At the r2SCAN+rVV10 level, the reaction O-H* + Si(NMe2)4 → O-Si(NMe2)3* + HNMe2 (first ligand exchange) on α-cristobalite SiO2(101) with a single-silanol surface concentration of 4.9 × 10¹⁴ cm⁻² (1.63 nm² supercell) shows a change in the cell's outward dipole (after the step, with any gaseous product gone, from the surface before the step) of 0.74 e Å.
At the r2SCAN level, a Ga atom (bonded to 5 O; 2.94 Å from the defect) at interstitial H (charge -1; as a hydroxyl; nearest metals Zn at 2.3 Å, Zn at 2.4 Å, Ga at 2.6 Å, Zn at 2.9 Å and Ga at 2.9 Å) in a-Ga-Zn-O (cation ratio Ga:Zn = 1:1) (remark: such values missed their lab check; a learned potential made the glass; metals trap two of the electrons; includes a lasting rearrangement of the glass) shows a quadrupole coupling C_Q of ⁷¹Ga of 14.7 MHz and a field-gradient asymmetry η of 0.76.
At the CCSD(T) with measured sublimation enthalpies level, the reaction Ni(CH2CHCH2)Cp(g) + 2 chd(g) → Ni(s) + 10/3 C6H6(g) + 3 H2(g) (chd: 1,3-cyclohexadiene) shows a reaction enthalpy at 298 K of -1.33 eV.
At the HSE06 level, the complex formed by Zr at the Hf position and Lu at the Hf position in monoclinic HfO2 [P21/c] (charge +1, spin 1, about C1 symmetry, nucleus: Lu with 7 O at 2.13 to 2.43 Å, part of the defect, 2.25 Å from the atom with the most spin) (remark: the isotropic part lacks core polarization) shows an isotropic ¹⁷⁵Lu hyperfine coupling a of -18.4 MHz and an axial ¹⁷⁵Lu hyperfine coupling b (A∥ = a + 2b) of 4.66 MHz.
According to B3LYP-D4/C-PCM, the third intermediate of the wet etch of Si₃N₄ by aqueous HF2⁻, for cleavage of the Si-N bond of the cluster Si(NH2)2F-NHSiH3 (6 further explicit waters, etchant at 1 mol/L, associative path; at this point: adduct) has a Si-O distance (new bond) of 1.731 Å and an angle between the new bond and the bond to the leaving group of 91 degrees.
At the r2SCAN level, Ge at the La position in A-La2O3 (M_tot = 1 μ_B at q = 0, M_tot = 0 μ_B at q = -1, metastable state at q = -1) (remark: one charge is never the lowest (negative U); the host also self-traps holes; such values missed their lab check) shows an emission width at 0 K (hole capture at charge -1) of 0.43 eV.
According to r2SCAN, the complex formed by Ta at the Hf position and Al at the Hf position in ordered Hf0.5Zr0.5O2 [Pc] (0 charge state, polar o-phase, Hf and Zr ordered on alternate (001) planes) has a Bader charge of O (one atom 1.0 Å from the defect's centre) of -1.39 e, a Bader charge of O (one atom 1.6 Å from the defect's centre) of -1.23 e, a Bader charge of O (one atom 2.4 Å from the defect's centre, the lower in value of 2 sorts there) of -1.42 e, a Bader charge of O (one atom 2.4 Å from the defect's centre, the higher in value of 2 sorts there) of -1.29 e, a Bader charge of O (one atom 2.7 Å from the defect's centre) of -1.43 e and a Bader charge of O (one atom 2.8 Å from the defect's centre) of -1.37 e.
At the r2SCAN molecular dynamics level, one impact of a neutral 25 eV Ar atom on initially bare TiN(100), after 5.6 exchanges per nm² of N for O (normal incidence, impact line 1.02 Å from a top O atom and 1.35 Å from a Ti atom 0.2 Å below the top, slab at 0 K) (remark: not checked against measurements; one trajectory, not a mean) shows a number of the slab's bonds left broken (between the atoms that remain, after relaxing) of 7 and a number of new bonds in the slab (between the atoms that remain, after relaxing) of 3.
At the TASK on r2SCAN geometries level, InN (space group P63mc) doped with 2.0×10²¹ cm⁻³ Se (6.25% of the N sublattice) (periodically repeated neutral dopants, lattice constants fixed at the undoped r2SCAN values, no SOC) (remark: the same calculation in HSE06 missed its lab check) shows an optical effective mass along c (undoped host with as many electrons in rigid bands) of 0.498 m_e and an optical effective mass perpendicular to c (undoped host with as many electrons in rigid bands) of 0.539 m_e.
At the HSE06 level, the complex formed by Ti at the Mg position and Sc at the Mg position in MgO (energetically preferred configuration in each charge state) (remark: the pair may not be bound; not checked against measurements) shows a transition level above valence band (+2/+1) of 4.33 eV, a pressure coefficient of the transition level's height above the valence band (+2/+1) of -4 meV/GPa and a pressure coefficient of the transition level's depth below the conduction band (+2/+1) of 69 meV/GPa.
At the PBEsol (partly with r2SCAN force constants) + T-matrix level, Au at the Ga position in ZnInGaO4 [R3m] (modeled as ordered, uncharged defect) (remark: not checked against measurements; the real, disordered material conducts heat much less well) shows a lowest resonant phonon-scattering frequency (sharp or broad, from the scattering phase shifts) of 1.3 THz.
At the r2SCAN level, a near-interface N vacancy complexed with 2 H atoms for Si3N4 on the polar faces of Al0.25Ga0.75N (1.4 Å inside Al0.25Ga0.75N from interface 1, where its (0001) metal face meets Si3N4) (remark: one site in one model; one charge is only metastable; its depth differs with its charge; the same calculation in HSE06 missed its lab check) shows a transition level above valence band of Al0.25Ga0.75N (+1/0) of 3.06 eV.
At the r2SCAN+rVV10 level, the ligand transfer F* + CCl4 → Cl* + CFCl3, which hands Cl to the added Zr atom (originally bonded to 6 F) on β-ZrF4(100) with one added ZrF4 unit (1.54 nm² surface cell) (remark: this method missed its lab check on barriers; the saddle may be that of another motion) shows an activation barrier (from the adsorbed state) of 0.52 eV, a transition-state energy (relative to the separated reactants) of 0.08 eV, a reverse barrier (from the adsorbed products) of 0.35 eV and an overall barrier (largest rise from any state to a later one, desorption included) of 0.63 eV.
According to B3LYP-D4/C-PCM, the third transition state in the aqueous cleavage of the Si-O bond of Si(OH)3-OAs(OH)2 (a cluster model of arsenic-doped oxide) by H2F3⁻ (3 further explicit waters, etchant at 1 mol/L, associative path; at this point: Si-O breaks and H transfer) has a Si-O distance (bond to the leaving group) of 2.268 Å and a magnitude of the imaginary frequency of 124 cm-1.
According to HISS, Se at the O position in monoclinic ZrO2 [P21/c] (on O bonded to 3 Zr at 2.09 Å on average, magnetization 0 μB per cell at charge +8 and 1 μB per cell at charge +7) (remark: it has rearranged away from the named sites; one charge is never the lowest (negative U); an unsure charge correction; one vibration describes it poorly; the host also self-traps holes; such barriers missed their lab check, and real ones can be far lower) has a classical capture barrier from the configuration-coordinate curves (hole capture at charge +7) of 0.04 eV and a Marcus capture barrier (hole capture at charge +7) of 0.03 eV.
According to r2SCAN+rVV10, a freestanding rutile-type SnO2 (P42/mnm) nanosheet with (110) faces and a thickness of 6 cation layers ((2×1) surface supercell, unpassivated, 2 In_Sn + 1 V_O per 43 Å², dopants in the top cation layer) (remark: not checked against measurements) has a mean change on doping in the bond vectors of cation layer 1 (counted from the face near the dopants) of 0.41 Å, a mean change on doping in the bond vectors of cation layer 2 (counted from the face near the dopants) of 0.05 Å, a mean change on doping in the bond vectors of cation layer 3 (counted from the face near the dopants) of 0.02 Å, a mean change on doping in the bond vectors of cation layer 4 (counted from the face near the dopants) of 0.01 Å, a mean change on doping in the bond vectors of cation layer 5 (counted from the face near the dopants) of 0.01 Å and a mean change on doping in the bond vectors of cation layer 6 (counted from the face near the dopants) of 0.01 Å.
According to HSE06, Mg on Al's site next to interstitial H in α-Al2O3 [R-3c] (net spin 1 μB at charge -1 and 0 μB at charge -2, in a metastable form at charge -1) (remark: one charge is never the lowest (negative U); the pair isn't bound at some charges; such values missed their lab check) has a relaxation energy (charge -1, from the geometry of charge -2) of 2.50 eV, a Huang Rhys factor (charge -1, from the geometry of charge -2) of 43, an effective phonon energy (charge -1, along the -1/-2 configuration coordinate) of 53 meV, a relaxation energy (charge -2, from the geometry of charge -1) of 2.45 eV, a Huang Rhys factor (charge -2, from the geometry of charge -1) of 42 and an effective phonon energy (charge -2, along the -1/-2 configuration coordinate) of 54 meV.
According to HSE06 on r2SCAN geometries, a Zn atom (bonded to 5 O at 1.94 to 2.48 Å) in amorphous oxide with a metal composition of In:Ga:Zn = 1:4:1 (pristine structure from quench run 4) (remark: such values missed their lab check; a learned potential made the glass) has a quadrupole coupling C_Q of ⁶⁷Zn of 22.0 MHz.
At the DD-r2SCAN level, Sn on Zn's site in ZnTe [F-43m] (net spin 0 μB at charge +2 and 1 μB at charge +1) (remark: from an extrapolated curve; such barriers missed their lab check, and real ones can be far lower) shows a classical capture barrier from the configuration-coordinate curves (electron capture at charge +2) of 1.41 eV.
At the rev-vdW-DF2 level, the reaction acac* + N2H4* → Hacac* + NH2NH* on Rh(100) (Hacac: acetylacetone (enol), acac: acetylacetonate) (remark: this method missed its lab check; a lower minimum lies just before the saddle) shows an activation barrier from the separately adsorbed reactants of 0.39 eV.
At the r2SCAN level, an O atom (bonded to 1 In and 2 Ga; to 2 In and 2 Ga without the defect; 2.62 Å from the defect) at interstitial H (charge +1; as a hydroxyl; nearest metals Ga at 2.5 Å, In at 2.5 Å, Ga at 2.7 Å, In at 2.7 Å and Ga at 3.0 Å) in a-In-Ga-O (cation ratio In:Ga = 3:1) (remark: such values missed their lab check; a learned potential made the glass; includes a lasting rearrangement of the glass) shows a quadrupole coupling C_Q of ¹⁷O of 4.18 MHz and a field-gradient asymmetry η of 0.34.
At the TASK level, Ge on Si's site near the interface of SiO2 on Si3N4 (0.9 Å into the amorphous SiO2 from interface 2, at a site bonded to 1 N + 3 O) (remark: one site in one model; shallow levels aren't counted) shows a stable charge with the Fermi level at the VBM of amorphous Si3N4 of 0.00 e and a stable charge with the Fermi level at the CBM of amorphous Si3N4 of -2 e.
According to HSE06, diffusion of O-site F via O vacancies in ZrSiO4 [I41/amd] (path: the lowest for long-range travel, charge +1) (remark: a rival form or path lies close; not checked against measurements) has a lowest principal value of the saddle's elastic dipole less the ground state's orientation average (positive if it expands the crystal) of -4.9 eV, a middle principal value of the saddle's elastic dipole less the ground state's orientation average (positive if it expands the crystal) of 1.2 eV and a highest principal value of the saddle's elastic dipole less the ground state's orientation average (positive if it expands the crystal) of 10.7 eV.
At the r2SCAN+rVV10 level, the reaction Sn* + 4 F* + 4 SiI4(g) → Sn vacancy + SnI4(g) + 4 SiFI3(g) at a top Sn atom (originally bonded to 5 O and 1 F) on fluorinated rutile SnO2(110), with 9.3 F per nm² (1.29 nm² cell) (remark: this method missed its lab check on which materials etch; sensitive to the slab's thickness) shows an overall reaction energy per atom removed of 1.14 eV.